Simulation summary

| Formula | Symmetry | System | Method | Remark | Result |
|---|---|---|---|---|---|
| Cu (fcc) sigma-9 (114)[1-10] symmetric tilt boundary containing Co | - | Cu-site substitution at the loosest site, GB area per solute 1.08 nm² | r²SCAN | this method missed its lab check | segregation energy relative to a substitutional site in bulk Cu (negative = favorable segregation) -0.01 eV |
| diamond cubic Si | Fd-3m | N on Si's site next to a vacancy of Si, charge 0, spin 1/2, about Cs symmetry, nucleus: Si with 4 Si at 2.36 Å, 3.8 Å from the atom with the most spin | DD-PBE0 on HSE06 geometries | the isotropic part lacks core polarization | ²⁹Si a$_{iso}$ -24.4 MHz; ²⁹Si dipolar hyperfine coupling T (A∥ = a$_{iso}$ + 2T) -4.70 MHz |
| CH$_{3}$NC on the Si/Ti-terminated C54 TiSi$_{2}$(131) surface (a < b < c setting) | - | - | rev-vdW-DF2 | - | q$_{Bader}$(ads) -1.25 e; ΔΦ (after minus before adsorption) at one adsorbate per 1.11 nm² -0.20 eV; ω$_{max}$ of the adsorbate (harmonic) 3030 1/cm |
| gas-phase reaction e + CoOBr$_{2}$ → CoOBr + Br⁺ + 2e | - | - | PBE0-D3(BJ)//ωB97X-D3(BJ) | not checked against measurements; the double hybrid and the other functionals disagree | thermochemical threshold E$_{th}$(0 K) 13.07 eV |
| hydroxylated α-quartz SiO$_{2}$(0001) (9.7 geminal silanols/nm²) | - | ordered monolayer of the aminosilane C15H35NSi (O-H* + R-SiMe2(NMe2) → O-SiMe2R* + HNMe2, R = undecyl) | BEEF-vdW on rev-vdW-DF2 geometries | not checked against measurements; a small difference, which magnifies errors | reaction energy per additional molecule as coverage goes from 1.95 to 2.44 nm⁻² (negative if favourable) -0.4 eV; reaction energy per additional molecule as coverage goes from 2.44 to 3.25 nm⁻² (negative if favourable) 1.1 eV |
| amorphous oxide with a metal composition of In:Ga:Zn = 2:1:1 | - | 12 O atoms (those within 4 Å of the defect) at interstitial H (charge -1; as H on metal; nearest metals Ga at 1.7 Å, Ga at 1.7 Å, Ga at 2.8 Å, Ga at 3.1 Å and Zn at 3.3 Å) | r²SCAN | not checked against measurements; a learned potential made the glass; usually not the lowest form at this charge; without the cell's charged background, about 0.2 eV higher per unit of positive charge | mean O 1s binding energy shift in the initial-state approximation, relative to the same atoms without the defect -0.01 eV |
| wurtzite GaN alloyed with Mg and Si at 16.7% and 16.7% of the cation sites, respectively | - | unstressed single-domain crystal, disorder represented by a single Ga$_{32}$Mg$_{8}$Si$_{8}$N$_{48}$ quasirandom cell | r²SCAN+rVV10 | this method missed its lab check | d33 piezoelectric coefficient 3.5 pm/V; d31 piezoelectric coefficient -1.7 pm/V; d15 piezoelectric coefficient -3.2 pm/V; effective piezoelectric coefficient d33,f of a clamped film along c 2.55 pm/V |
| Ag at the Σ5 (210)[001] symmetric tilt boundary in body-centred cubic Mo | - | Mo-site substitution, solute areal density 1.13 nm⁻² | LAK + Landauer transport | the same calculation in r2SCAN missed its lab check on pure metals' clean boundaries; may not be converged | segregation-induced change in GB specific resistance 0.071 fΩ m²; area-normalized resistance 1.06 fΩ m²; electron reflection coefficient R (mean) 55.3 %; Landauer conductance divided by cross-sectional area 0.5209 ×10¹⁵ S/m² |